Ge1 O4 Sn1 (P-42_1m)
functional: RPBE
calculated widest band gap in the vicinity of the Fermi level: 1.132 eV
calculated energy of the lowest unoccupied state relative to the highest occupied state: 1.132 eV

rutile TiO2 (P42/mnm), Ta substituting for Ti, 1 in 8
functional: DFT (LDA)
calculated widest band gap in the vicinity of the Fermi level: 2.048 eV
calculated energy of the lowest unoccupied state relative to the highest occupied state: 0.000 eV
lab value: undoped TiO2 (rutile, P42/mnm): band gap 3.1 eV (bulk)

Ge3 O8 Si1 (C2)
functional: PBE+D3
calculated widest band gap in the vicinity of the Fermi level: 3.799 eV
calculated energy of the lowest unoccupied state relative to the highest occupied state: 3.799 eV

Mo1 O8 Pb2 W1 (I-4), neutral lead-site vacancy (V(Pb)) (site 2 of 2), 24-atom cell
functional: HSE06@PBE
calculated widest band gap in the vicinity of the Fermi level: 2.080 eV
calculated energy of the lowest unoccupied state relative to the highest occupied state: 1.703 eV